DFT results

wurtzite GaN [P63mc], O on N's site next to interstitial H, net spin 1 μB at charge +1 and 0 μB at charge 0, in a metastable form at charge 0 by HSE06 (remark: one charge is never the lowest (negative U); the pair isn't bound at some charges; such values missed their lab check) => emission width at 0 K (hole capture at charge 0) 0.47 eV
amorphous In-Ga oxide (In:Ga = 1:2), In atom (bonded to 5 O; to 6 O without the defect; 2.49 Å from the defect) at an O vacancy (charge +2; the missing O was bonded to 2 In and 1 Ga; nearest metals In at 2.1 Å, Ga at 2.2 Å, In at 2.5 Å, In at 2.9 Å and In at 3.1 Å) by r²SCAN (remark: such values missed their lab check, which had only other elements; a learned potential made the glass; includes a lasting rearrangement of the glass) => quadrupole coupling C_Q of ¹¹⁵In 321 MHz, field-gradient asymmetry η 0.55
loss of one F atom from adsorbed PF3 to the Rh(100) surface, leaving PF2* and F* by harmonic transition-state theory on optB88-vdW//rev-vdW-DF2 (remark: the same calculation in rev-vdW-DF2 missed its lab check on barriers) => log10 of the forward rate constant in s⁻¹ (200 °C) 3.2, log10 of the forward rate constant in s⁻¹ (300 °C) 4.9, log10 of the forward rate constant in s⁻¹ (400 °C) 6.1, log10 of the backward rate constant in s⁻¹ (300 °C, per site at unit coverages) 5.3, log10 of the reaction probability per collision from the gas (300 °C) 0.0
ferroelectric orthorhombic (Pca2_1) HfO2 with 3.12% uncompensated oxygen vacancies (per O site), sharing the in-plane lattice of the polar phase's (001) film at +2% biaxial strain, in the orientation where its own energy is lowest, Hf32O62 computational cell by PBEsol (remark: not checked against measurements) => shortest edge of the pseudocubic cell 4.947 Å, middle edge of the pseudocubic cell 5.115 Å, longest edge of the pseudocubic cell 5.332 Å